compound  system  functional  remark  stable charge state at the VBM of 4H-SiC [e]  thermodynamically stable charge state with the Fermi level at the 4H-SiC CBM [e]
interstitial H near the nitrided SiO2/4H-SiC(11-20) interface  0.2 Å into the 4H-SiC from interface 1, bonded to 1 N at charge +1, bonded to 1 Si at charge -1  hybrid DFT (HSE06)  one site in one model; shallow levels aren't counted  1  -1